HISS run on In3GaP3Sb [Amm2], (010) surface, 8.4 Å film finished: calculated electronic band gap = 1.2 eV
DFT-r2SCAN run on Ni5SnAs2, (001) film, film thickness ~11 Å, plane indexed on the ordered lattice finished: calculated electronic band gap = 0.0 eV
DFT-HSE06 run on In2Al3As2Sb3 [Cm], Se substituting for As (next to 1 Al and 3 In), 1 in 6 finished: calculated max. energy gap near EF = 0.567 eV, calculated energy gap between occupied and unoccupied states = 0.000 eV
DFT-HSE06 run on ZrAu2 [I4/mmm] finished: electronic density of states near the Fermi level (within about 0.2 eV) = 0.344 states/eV per atom, ⟨vF⟩ = 2.535 10⁵ m/s